| formula | symmetry | system | functional | frequency at 50% cumulative lattice thermal conductivity for 100 nm grains [cm⁻¹] | frequency at 90% cumulative lattice thermal conductivity for 100 nm grains [cm⁻¹] |
|---|---|---|---|---|---|
| Y2HfO5 | No. 62 | at 600 K | r2SCAN | 73 | 250 |